First-principles data

BiCuO$_{3}$ in Pnma; DFT (r2SCAN); electronic dielectric constant: 8.49; ε$_{0}$ − ε$_{∞}$: 7.73; real part of the refractive index: 2.91; double refraction: 0.499; sub-bandgap reflectance: 0.239; electronic polarizability α$_{e}$: 12.3 Å³ per formula unit
SbAsS3 in Pnma; r2SCAN and r2SCAN+rVV10 (remark: has imaginary modes); electronic dielectric constant: 11.0; real part of the refractive index: 3.32; double refraction: 1.075; sub-bandgap reflectance: 0.288; electronic polarizability α$_{e}$: 21.7 Å³ per formula unit; wavenumber of the highest-lying longitudinal polar phonon: 386 1/cm
C8HCsN4O2 in P-1; hybrid DFT (HSE06); electronic dielectric constant: 2.95; real part of the refractive index: 1.72; double refraction: 0.483; sub-bandgap reflectance: 0.070; electronic polarizability α$_{e}$: 21.3 Å³ per formula unit
LuNb$_{6}$Cl$_{18}$ in R$\bar{3}$; hybrid DFT (HSE06); electronic dielectric constant: 4.26; real part of the refractive index: 2.06; double refraction: 0.017; sub-bandgap reflectance: 0.120; electronic polarizability α$_{e}$: 76.7 Å³ per formula unit